First-principles data

Within PBEsol on HSE06 geometries, Cl on O's site next to Y on Zr's site in monoclinic ZrO2 (P21/c) (charge -1, spin 1/2, on the O site with 3 Zr at a mean 2.09 Å, about C1 symmetry, nucleus: Zr with 7 O at 2.06 to 2.29 Å, 3.11 Å from the atom with the most spin) (remark: hardly checked against measurements for such a metal; the orbital term is left out, and may be large; the isotropic part lacks core polarization) is found to have an axial ⁹¹Zr hyperfine coupling b (A∥ = a + 2b) of -6.95 MHz. A lanthanum dopant on a hafnium site paired with a silicon dopant on a hafnium site in hafnium zirconium oxide HfZrO₄ (Pc, no. 7) (polar orthorhombic phase, Hf and Zr in alternate (001) planes, charge 0, spin 1/2, about C1 symmetry, nucleus: Zr with 7 O at 2.05 to 2.26 Å, 2.26 Å from the atom with the most spin) was studied in DD-PBE0 on HSE06 geometries (remark: a lower, rearranged state exists; the isotropic part lacks core polarization), where its axial ⁹¹Zr hyperfine coupling b (A∥ = a + 2b) equals 0.42 MHz. Within PBEsol on HSE06 geometries, a zirconium dopant on a hafnium site paired with a zirconium dopant on a hafnium site in monoclinic HfO₂ (P2₁/c, no. 14) (charge -1, spin 1/2, about C1 symmetry, nucleus: Zr with 7 O at 2.09 to 2.30 Å, part of the defect and with the most spin) (remark: hardly checked against measurements for such a metal; the orbital term is left out, and may be large; the isotropic part lacks core polarization) is found to have an axial ⁹¹Zr hyperfine coupling b (A∥ = a + 2b) of -9.14 MHz. Within HSE06 hybrid DFT, a lanthanum dopant on a zirconium site in zircon-type ZrSiO₄ (charge +1, spin 1, about C1 symmetry, nucleus: Zr with 8 O at 2.05 to 2.31 Å, 2.11 Å from the atom with the most spin) (remark: the defect's images may have set the spin's place; the isotropic part lacks core polarization) is found to have an axial ⁹¹Zr hyperfine coupling b (A∥ = a + 2b) of 0.23 MHz.